Simulation summary

Q: What does ωB97M(2) with measured sublimation enthalpies give for the reaction Ru(acac)3(g) + 9 Zn(C2H5)2(g) → Ru(s) + 9 Zn(g) + 45/2 C2H4(g) + 6 CO(g) + 21/2 H2(g) (acac: acetylacetonate) (remark: the same calculation in ωB97M-V missed its lab check)?
A: The reaction enthalpy ΔH at T = 298 K is 26.08 eV.

Task: estimate the ωB97M-V with measured sublimation enthalpies result for the reaction Ir(acac)3(g) + 3/2 SiH(CH3)3(g) → Ir(s) + 3/2 SiH3OC(CH3)(CHC(CH3)(O))(g) + 3/2 Hacac(g) + 9/4 C2H4(g) (Hacac: acetylacetone (enol), acac: acetylacetonate) (remark: this method missed its lab check).
Answer: reaction enthalpy ΔH at T = 298 K 2.70 eV

Q: What does CCSD(T) with measured sublimation enthalpies give for the reaction MoF6(g) + SiH2I2(g) → Mo(s) + SiF4(g) + 2 HF(g) + 2 I(g)?
A: The reaction enthalpy ΔH at T = 298 K is -3.03 eV.

Q: What does ωB97M-V with measured sublimation enthalpies give for the reaction Rh(C2H4)2Cp(g) + 18 HCOOH(g) → Rh(s) + 27 CO(g) + 31/2 H2(g) + 9 H2O(g) (remark: this method missed its lab check)?
A: The reaction enthalpy ΔH at T = 298 K is 15.88 eV.

Task: estimate the ωB97M(2) with measured sublimation enthalpies and rev-vdW-DF2's formation energy of the solid result for the reaction 8 Al(CH3CH(CH2)CH3)3(g) + 1/2 [Ta(CH3O)5]2(g) → Al3Ta(s) + 5 Al(CH3CH(CH2)CH3)2(CH3O)(g) + 14 CH3C(CH2)CH3(g) + 7 H2(g) (remark: the same calculation in ωB97M-V missed its lab check).
Answer: reaction enthalpy ΔH at T = 298 K 8.86 eV